First-principles data

At the rev-vdW-DF2 level, a thin film exposing the (110) face of YSi₂ (yttrium disilicide) (about 8 Å thick, with scandium in place of the outermost yttrium) shows a mean density of states in a window of roughly ±0.2 eV centred on E_F of 0.444 states/eV per atom.
According to HSE06 hybrid DFT, strontium ruthenium nickel oxide (SrRuNiO₆) in P312 has a mean density of states in a window of roughly ±0.2 eV centred on E_F of 0.267 states/eV per atom, a near-E_F spin polarization of 100 % and a max. atomic spin moment m_s of 1.291 μB.
According to r2SCAN meta-GGA, the (010) facet of barium calcium indium antimonide (Ba₂CaIn₂Sb₄) in C2/m (7.7 Å thin film) (remark: doubtful) has a mean density of states in a window of roughly ±0.2 eV centred on E_F of 0.294 states/eV per atom.
At the r2SCAN+SOC level, Ba₂Sr₃Ca₄ intermetallic in C2/m shows a mean density of states in a window of roughly ±0.2 eV centred on E_F of 1.249 states/eV per atom.
According to r2SCAN meta-GGA, the (010) facet of Ni₃AgSn₃ intermetallic in Cm (8.2 Å thin film) has a mean density of states in a window of roughly ±0.2 eV centred on E_F of 0.601 states/eV per atom.
At the r2SCAN+SOC level, the (101̄0) facet of scandium platinum selenide (Sc₆PtSe₂) in P6̄2m (6.5 Å thin film) shows a mean density of states in a window of roughly ±0.2 eV centred on E_F of 1.204 states/eV per atom.
According to HSEsol, the (110) facet of CoNi₂Ga₃ intermetallic in P4/mmm (8.0 Å thin film) has a mean density of states in a window of roughly ±0.2 eV centred on E_F of 0.267 states/eV per atom.
At the r2SCAN+rVV10 level, Ti4MnRh3 in P4/mmm shows a mean density of states in a window of roughly ±0.2 eV centred on E_F of 0.840 states/eV per atom.
At the r2SCAN meta-GGA level, a (010) film of Fe2Zr3Si4 (about 8 Å thick (on the ordered crystal's own axes), with Mn for the outermost Fe) shows a mean density of states in a window of roughly ±0.2 eV centred on E_F of 0.481 states/eV per atom, a near-E_F spin polarization of -2.69 % and a max. atomic spin moment m_s of 3.831 μB.
According to r2SCAN+SOC, the (110) surface of TaMo in I4/mmm (14.4 Å film) has a mean density of states in a window of roughly ±0.2 eV centred on E_F of 0.832 states/eV per atom.
At the DFT (PBEsol) level, the (001) surface of V11Co in Immm (12.3 Å film) shows a mean density of states in a window of roughly ±0.2 eV centred on E_F of 1.310 states/eV per atom.
At the MS-B86bl level, MgZrSb2 in P-3m1 shows a mean density of states in a window of roughly ±0.2 eV centred on E_F of 0.324 states/eV per atom and an avg. Fermi velocity v_F of 5.710 10⁵ m/s.
According to r2SCAN meta-GGA, ScRhPtIn in I-4m2 has a mean density of states in a window of roughly ±0.2 eV centred on E_F of 0.275 states/eV per atom and an avg. Fermi velocity v_F of 7.373 10⁵ m/s.
At the HSE06 hybrid DFT level, the (112̄0) facet of Hf₄SbAsP₂ in P6̄m2 (9.3 Å thin film) shows a mean density of states in a window of roughly ±0.2 eV centred on E_F of 0.264 states/eV per atom.
According to SG4, the (001) facet of Ca₂Ir₂GaAl intermetallic in C2/c (8.3 Å thin film) has a mean density of states in a window of roughly ±0.2 eV centred on E_F of 0.553 states/eV per atom.
According to HSEsol, the (112̄0) facet of vanadium indium gallium carbide (V₄InGaC₂) in P6̄m2 (7.4 Å thin film) has a mean density of states in a window of roughly ±0.2 eV centred on E_F of 0.418 states/eV per atom.
At the r2SCAN meta-GGA level, a thin film exposing the (110) face of MgZrPd₂ intermetallic (about 9 Å thick, with tin in place of the outermost magnesium) (remark: doubtful) shows a mean density of states in a window of roughly ±0.2 eV centred on E_F of 0.628 states/eV per atom.
At the DFT (PBEsol) level, the (100) facet of NbGeAs in P4/nmm (7.1 Å thin film) shows a mean density of states in a window of roughly ±0.2 eV centred on E_F of 0.648 states/eV per atom.
At the r2SCAN meta-GGA level, a thin film exposing the (100) face of calcium iron nickel arsenide (CaFeNiAs₂) (about 8 Å thick, with phosphorus in place of the outermost arsenic) shows a mean density of states in a window of roughly ±0.2 eV centred on E_F of 0.410 states/eV per atom, a near-E_F spin polarization of 20.74 % and a max. atomic spin moment m_s of 2.559 μB.
According to DFT (PBEsol), a (110) film of HfTiCu (about 11 Å thick) has a mean density of states in a window of roughly ±0.2 eV centred on E_F of 1.098 states/eV per atom.
At the HSE06 hybrid DFT level, the (100) facet of Mg₅La₆Ag intermetallic in Cmmm (8.2 Å thin film) shows a mean density of states in a window of roughly ±0.2 eV centred on E_F of 0.829 states/eV per atom.
At the HSE06 hybrid DFT level, the (100) facet of TaNb₆Mo₂ intermetallic in C2/m (9.7 Å thin film) shows a mean density of states in a window of roughly ±0.2 eV centred on E_F of 0.714 states/eV per atom.
At the r2SCAN meta-GGA level, the (112̄0) facet of titanium palladium nitride (Ti₂PdN) in P6₃/mmc (5.9 Å thin film) shows a mean density of states in a window of roughly ±0.2 eV centred on E_F of 0.927 states/eV per atom.
At the DFT (PBEsol) level, the (010) facet of W₃Mo₂Ni intermetallic in Amm2 (4.8 Å thin film) shows a mean density of states in a window of roughly ±0.2 eV centred on E_F of 1.223 states/eV per atom.
According to HSE06 hybrid DFT, the (100) facet of iron iridium boride (FeIrB) in Fdd2 (8.4 Å thin film) has a mean density of states in a window of roughly ±0.2 eV centred on E_F of 0.234 states/eV per atom, a near-E_F spin polarization of 3.64 % and a max. atomic spin moment m_s of 3.265 μB.
At the BEEF-vdW level, the (101) facet of V₅MnRu₄ intermetallic in P4/mmm (11.5 Å thin film) shows a mean density of states in a window of roughly ±0.2 eV centred on E_F of 0.918 states/eV per atom.
At the WC level, the (110) surface of Pt3Au in Pmmm (9.1 Å film) shows a mean density of states in a window of roughly ±0.2 eV centred on E_F of 1.516 states/eV per atom.
At the r2SCAN meta-GGA level, the (110) facet of IrRhAl₂ intermetallic in Fm3̄m (4.2 Å thin film) shows a mean density of states in a window of roughly ±0.2 eV centred on E_F of 0.615 states/eV per atom.
At the r2SCAN meta-GGA level, a thin film exposing the (101̄0) face of PrCd₂ intermetallic (about 9 Å thick, with lithium in place of the outermost cadmium) shows a mean density of states in a window of roughly ±0.2 eV centred on E_F of 1.039 states/eV per atom, a near-E_F spin polarization of 43.01 % and a max. atomic spin moment m_s of 2.598 μB.
At the r2SCAN meta-GGA level, a (100) film of Fe4Pd4Ni5 (about 9 Å thick (on the ordered crystal's own axes), with Co for the outermost Fe) shows a mean density of states in a window of roughly ±0.2 eV centred on E_F of 0.603 states/eV per atom, a near-E_F spin polarization of -61.31 % and a max. atomic spin moment m_s of 3.415 μB.
At the rev-vdW-DF2 level, zirconium platinum germanide (ZrPt₇Ge₂) in I4/mmm shows a mean density of states in a window of roughly ±0.2 eV centred on E_F of 0.265 states/eV per atom.
At the DFT-LDA level, uranium ruthenium carbide (U₂RuC₂) in I4/mmm shows a mean density of states in a window of roughly ±0.2 eV centred on E_F of 1.570 states/eV per atom and a max. atomic spin moment m_s of 0.000 μB.